DFT results

compound; symmetry; case; expt.; method; remark; surface energy [J/m²]
MgIn6Sn2; P-3m1; (11-20) surface, 5.2 Å film; -; PBEsol; -; 0.5
MgGaAs; C2; (100) surface, 14.8 Å film; -; PBEsol; -; 0.5
AlB2-type TiB2(10-11) surface; -; 12.1 Å thick layer; -; LDA; doubtful: it includes the strain energy of another functional's geometry; 3.7
AlGa2Sb3(10-10) surface; #186; 3.7 Å thick layer; -; HISS+SOC; doubtful: it includes the strain energy of another functional's geometry; 0.5
Zr3IrRh2Zn3; P-62m; (10-10) surface, 18.8 Å film; -; r²SCAN+SOC; doubtful: it includes the strain energy of another functional's geometry; 1.9
AlAuTi(11-20) surface; #194; 6.6 Å thick layer; -; HSE06; doubtful: it includes the strain energy of another functional's geometry; 1.8
NiPtFe2(100) surface; #139; 5.5 Å thick layer; -; EAM (force field); -; 2.3
NiCoMo2Si2(11-20) surface; #160; 3.9 Å thick layer; -; PET-OMat-S (machine-learned potential); -; 1.8
RuRhZnSn; F-43m; (110) surface, 8.7 Å film; -; PBEsol; -; 1.8
PdMnS2(11-20) surface; #166; 6.2 Å thick layer; -; vdW-DF2; doubtful: it includes the strain energy of another functional's geometry; 0.5
Ba2GeO4; I4/mmm; (001) surface, 19.4 Å film; -; LDA; doubtful: it includes the strain energy of another functional's geometry; 0.5
AgBO2(001) surface; #15; 11.4 Å thick layer; -; HSE06; -; 0.5
D0a Cu3Ti(100) surface; -; 6.4 Å thick layer; -; HSE06; doubtful: it includes the strain energy of another functional's geometry; 1.8
Pt6AuCu5; Immm; (010) surface, 10.9 Å film; -; PBEsol; -; 2.3
chalcopyrite CuGaSe2; I-42d; (110) surface, 7.9 Å film; -; LDA; doubtful: it includes the strain energy of another functional's geometry; 0.6
Ga2AgRhLa(100) surface; #129; 6.5 Å thick layer; -; PBEsol; -; 1.3
beta-OsP4(001) surface; -; 11.7 Å thick layer; -; HISS; doubtful: it includes the strain energy of another functional's geometry; 1.9
In3AlSb4; P3m1; (11-20) surface, 6.8 Å film; -; HSE06; -; 0.4
Zn4Cu2Mg(0001) surface; #166; 12.4 Å thick layer; -; PBEsol; -; 1.2
Pd2NiF8; C2/m; (100) surface, 4.5 Å film; -; HSE06; "not the ground state; doubtful: it includes the strain energy of another functional's geometry"; 0.8
Ti; P6/mmm; (10-11) surface, 20.5 Å film; Ti (phase not stated): mean surface energy 1.69 J/m² (solid-vapor, at the melting point); r2SCAN; -; 2.2
GaInAg2Te4(100) surface; #121; 12.5 Å thick layer; -; r2SCAN; -; 0.5
Fe3N2(100) surface; #62; 8.5 Å thick layer; -; HSE06; doubtful: it includes the strain energy of another functional's geometry; 1.5
UPS(100) surface; #129; 7.4 Å thick layer; -; PET-OMat-S (machine-learned potential); -; 1.1